Simulation summary

formula  symmetry  case  theory  remark  result
C interstitial near the Al2O3/4H-SiC(0001) interface  -  1.1 Å into the amorphous Al2O3 from interface 1, the Si face, (0001), of 4H-SiC against Al2O3, bonded to 1 Al + 2 O at charge +2, bonded to 3 Al + 1 O at charge -2, Fermi level at the VBM of 4H-SiC, against graphite  r²SCAN  one site in one model; includes a wider rearrangement of the stack; not checked against measurements  formation energy of the +1 charge state 2.97 eV; formation energy of the 0 charge state 4.23 eV
shorted parallel-plate capacitor made of (0001)-oriented WZ Ga0.67Sc0.33N and (111)-oriented, nitrogen-terminated VN electrodes  -  8 cation planes thick, ordered alloy with zigzag chains of the rarer cation, rock-salt VN strained to fit the film, abrupt single-domain model  r2SCAN+rVV10  not checked against measurements  average out-of-plane polar cation–anion displacement in the bulk 0.58 Å
non-polar orthorhombic (Pbcn) Hf0.5Zr0.5O2 with Se on 6.25% of the anion sites  -  stress-free, one quasi-random Hf16Zr16O60Se4 cell  r2SCAN+rVV10  not checked against measurements  shortest pseudocubic lattice parameter 5.052 Å; middle pseudocubic lattice parameter 5.275 Å; longest edge of the pseudocubic cell 5.723 Å
SiClCH2CHCH2* → SiCH2CHCH2* + Cl* on the Ni/Si-terminated NiSi(010) surface (lattice parameters b < a < c)  -  -  r2SCAN+rVV10//rev-vdW-DF2  the same calculation in rev-vdW-DF2 missed its lab check  barrier height from the adsorbed reactant to the transition state 0.30 eV
aqueous Si(GeH3)(OH)2-GeH3 + OH⁻ reaction (Si–Ge cleavage, SiGe cluster model)  -  4 further explicit waters, etchant at 1 mol/L, associative path  r2SCAN-D4/SMD//B3LYP-D4  this method missed its lab check  ΔG(separated reactants → reactant complex) at 25 °C -26.9 kJ mol⁻¹; activation free energy from the separated reactants to the first transition state (Si–O bond formation) at 25 °C 30.4 kJ mol⁻¹; ΔG(INT1, adduct) at 25 °C relative to separated reactants 0.8 kJ mol⁻¹; Gibbs free energy of the second intermediate (bond cleaved, new group on the central atom) relative to the separated reactants at 25 °C -43.4 kJ mol⁻¹; Gibbs free energy change at 25 °C from the isolated reactants to the third transition state (transfer of hydrogen) -42.3 kJ mol⁻¹; ΔGPC relative to isolated reactants (T = 25 °C) -111.6 kJ mol⁻¹
bixbyite In2O3  Ia-3  Na on In's site, C2-symmetric In site, charge -2, no free-carrier scattering, 1e20 defects/cm³  r2SCAN + T-matrix and Boltzmann transport  this method missed its lab check on dopants that give free carriers; the defect's scattering is probably a little low; the change in the bonds probably reaches beyond the atoms calculated  phonon thermal conductivity at room temperature with mean free paths limited to 20 nm by boundary scattering 3.52 W m-1 K-1; phonon thermal conductivity at room temperature with mean free paths limited to 100 nm by boundary scattering 5.82 W m-1 K-1; phonon thermal conductivity at room temperature with mean free paths limited to 1000 nm by boundary scattering 9.75 W m-1 K-1
Ru(0001) slab with an ordered (2×2) overlayer of O adatoms in threefold hcp positions (¼ monolayer)  -  surface Ru atom (bonded to 9 Ru, and to Cl of the adsorbate; 1.2 Å below the adsorbate-free surface's top heavy atom; one of 3 alike) beside the adsorbed product of the step Si2Cl6 → SiCl3* + SiCl3* (SiCl3 = trichlorosilyl), coverage 0.99 per nm²  r2SCAN on r2SCAN+rVV10 geometries  the product may have lower forms  net Bader charge of the ruthenium atom in the ground state 0.10 e; final-state Bader charge of Ru, including the core-hole charge -0.19 e; spread of the Ru 3d5/2 initial-state shifts across like atoms (highest minus lowest) 0.17 eV
gas-phase protolysis Ir(CH2CHCHCH2)Cp + HCOOH → Ir(CH2CHCHCH2)(HCOO) + CpH  -  -  ωB97M-V//ωB97X-D3(BJ)  this method missed its lab check on transition metals' reaction enthalpies  ΔH_rxn at 298 K 123.1 kJ mol⁻¹; free enthalpy of reaction ΔrG at 100 °C and 1 bar 117.4 kJ mol⁻¹; free enthalpy of reaction ΔrG at 200 °C and 1 bar 115.9 kJ mol⁻¹; free enthalpy of reaction ΔrG at 300 °C and 1 bar 114.5 kJ mol⁻¹; free enthalpy of reaction ΔrG at 400 °C and 1 bar 113.1 kJ mol⁻¹
amorphous multicomponent oxide with In, Ga and Zn cations in a mole ratio of 1:4:1  -  O atom (bonded to 3 Ga; to 1 In and 2 Ga without the defect; 1.63 Å from the defect) at an O vacancy (charge +2; the missing O was bonded to 3 Ga; nearest metals Ga at 1.7 Å, Ga at 2.3 Å, Ga at 2.3 Å, Ga at 3.4 Å and Ga at 3.6 Å)  r²SCAN  such values missed their lab check; a learned potential made the glass  ¹⁷O quadrupolar coupling constant C_Q 6.04 MHz; quadrupolar asymmetry parameter ηQ 0.25
VSi2 (vanadium disilicide)  P6222  free-standing 0.65 nm diameter [2-1-10] nanowire, 12 atoms per repeat, as V4Si8, 300 K, current along the wire  RPBE on rescaled r2SCAN geometries  not checked against measurements; partly reconstructed from the ideal cut; functionals differ widely on its moments  ratio of majority-spin to total ballistic conductance 55 %
acid dissociation [CeF3(H2O)4] ⇌ [CeF3(OH)(H2O)2]⁻ + H2O + H⁺ in aqueous solution  -  -  ωB97M-V/SMD//B3LYP-D4 with no outer waters and a literature proton hydration energy  this method missed its lab check; the method's mean absolute error on like measurements is 4.1 log units  pK_a at 25 °C 13.3; ΔrG⦵(25 °C) 76.1 kJ mol⁻¹
single interstitial Au atom in a-HfO2  -  charge +1, mean over cells  r2SCAN+rVV10 on r2SCAN geometries  not checked against measurements; a learned potential made the glass; may be too low, as a lower state was found; a lower path may be missing  energy barrier to migrate 10 Å from the most stable site 3.12 eV
clean InAs(111)B-2×2  -  reaction GaCl(g) → GaCl* (adsorption of a growth species), 1.92 nm² cell  r2SCAN+rVV10  not checked against measurements; a bond of the slab itself opens  adsorption energy E(surface + adsorbate) − E(surface) − E(free adsorbate) -0.98 eV
subsurface interstitial N in stepped Mo(321)  -  the most weakly bound atom of an adsorbed layer of 5.4 N atoms/nm² (3 per cell), with the others left on the surface, most stable site 2.15 to 4.3 Å deep  BEEF-vdW on rescaled rev-vdW-DF2 geometries  the same calculation in rev-vdW-DF2 missed its lab check on pure metals; a whole plane shifted sideways, so it may depend on the slab's size  relative energy vs. surface N 1.79 eV
Bi segregant at the Al-terminated Mo(110)/α-Al2O3(0001) coincidence interface  -  one solute atom per 0.77 nm², matched at 11:4 surface cells, rotated by 7.1°, Al2O3 strained by 2.4% and -3.9%  r²SCAN  not checked against measurements; an idealized interface, with no sites tried inside the Al2O3; the cell's two interfaces act on each other across the thin layer  energy change on moving the solute from a substitutional site in bulk Mo to the most stable segregation site -2.10 eV
single interstitial Ni atom in a-Ga2O3  -  charge +3, Fermi level at mid-gap, mean over cells' lowest sites  DD-PBE0 on r2SCAN geometries  not checked against measurements; a learned potential made the glass  dissolution energy with respect to a free Ni atom -4.25 eV
hydroxylated wurtzite ZnO(0001), with 5.6 bridging OH per nm²  -  F atom (bonded to Si; one of 4 alike) of intact adsorbed SiF4, coverage 0.92 per nm²  HSE06 ΔSCF on r2SCAN+rVV10 geometries  its lab check passed, but had no case like this; the slab has an unscreened polarization field; the slab's own field lowers the top's lines by roughly 0.2 eV against the substrate's; a bond of the surface opens  F 1s binding energy (referenced to the vacuum level of the adsorbate-free surface, calibrated to one measured line) 689.96 eV
gaseous Co(tBu-dad)2  -  name: bis(1,4-di-tert-butyl-1,4-diazabutadiene)cobalt  ωB97M-V//ωB97X-D3(BJ)  spin-contaminated  cation relaxation energy (E_relaxed − E_neutral geometry) -0.44 eV; ΔE_relax (anion, neutral geometry → anion geometry) -0.25 eV
α-cristobalite SiO2 (101) with silanol number αOH = 4.9 nm⁻² (single silanols)  -  C atom (in C4H10AlO3; bonded to 2 H, O and C) of the adsorbed product of the step O-AlEt2* + O3 → O-AlEt(CH2CH2-OOOH)* (earlier: AlEt3 monomer binds at O-H and loses Et as C2H6), coverage 0.61 per nm²  r2SCAN+rVV10  the product may have lower forms  length of the shortest carbon–hydrogen bond 1.09 Å; longest C-H bond distance 1.10 Å; length of the C–O bond 1.45 Å; r(C-C) 1.51 Å; height relative to the topmost heavy atom of the surface before adsorption 1.6 Å
ordered Hf0.5Zr0.5O2  Pc  Si dopant on a Hf site neighboring a Si dopant on a Hf site, polar orthorhombic phase, Hf and Zr in alternate (001) planes, charge -1, spin 1/2, about C1 symmetry, nucleus: Zr with 8 O at 2.15 to 2.62 Å, with the most spin  r2SCAN on HSE06 geometries  not checked against measurements; this charge is never the stable one  ⁹¹Zr nuclear quadrupole coupling constant (NQCC) 47.4 MHz
the reaction SiH3CH3* → CH3* + SiH3* on Si-terminated tetragonal MoSi2(112) precovered with 5.6 I per nm²  -  1.24 nm² cell  harmonic transition-state theory on optB88-vdW//rev-vdW-DF2  the same calculation in rev-vdW-DF2 missed its lab check on clean surfaces' barriers; the surface itself rearranges; the barrier may be far too high, as the path may not begin at the reactant's lowest pose; the layer rearranges into a higher form than its reference, and a lower one may exist; the search may have missed a lower arrangement of the layer  log10 of the forward rate constant in s⁻¹ at 200 °C -13.7; log10 of the forward rate constant in s⁻¹ at 300 °C -9.4; log10 of the forward rate constant in s⁻¹ at 400 °C -6.3; log10(k_rev/s⁻¹) at 300 °C, per site at unit coverages -2.9
sinoite (disilicon dinitride oxide)  -  Ni dopant on a Si site, charge -1, spin 3/2, about C1 symmetry, nucleus: Ni with 1 O at 1.78 Å and 3 N at 1.87 to 1.88 Å, part of the defect and with the most spin  PBEsol on HSE06 geometries  transition-metal guests' couplings missed their lab check; the orbital term is left out, and may be large  axial nickel-61 hyperfine coupling constant b (convention A∥ = a + 2b) -10.3 MHz
V_O near the interface of amorphous SiO2 deposited on monolayer MoS2  -  2.5 Å into the amorphous SiO2 from interface 1, total charge 0, reaction: Si-Si + HCl → Si-Cl + H-Si  r2SCAN+rVV10 + transition-state theory with a kT/h prefactor  one path at one site in one model; not checked against measurements  log10 of the forward rate constant (s⁻¹) from the ZPE-corrected barrier at 125 °C 3.4; log10 of the forward rate constant (s⁻¹) from the ZPE-corrected barrier at 400 °C 7.5; log10 k_−1 (k_−1 in s⁻¹, reverse step, ZPE-corrected) at 125 °C -22.6; log10 k_−1 (k_−1 in s⁻¹, reverse step, ZPE-corrected) at 400 °C -7.9
Cu (copper)  Fm-3m  ordered alloy with Pd on 1 of 16 Cu sites, neutral Cu15Pd cell of symmetry Im-3m, in tension along [110], other stresses relaxed  r²SCAN  not checked against measurements; earlier instabilities weren't tested  tensile σ_ideal (first true-stress peak) 5.32 GPa; critical engineering strain εc at peak tensile stress 7.5 %; solute-induced relative change in the host's ideal strength in tension -2.0 %